{"formula": "orthorhombic SrPdPtAs2", "sg": "Cmme", "case": "Zn replacing Pt (Zn_Pt), substituted fraction x = 1/6", "xc": "GGA-PBEsol", "mean density of states in a window of roughly ±0.4 eV centred on E_F [states/eV per atom]": 0.433}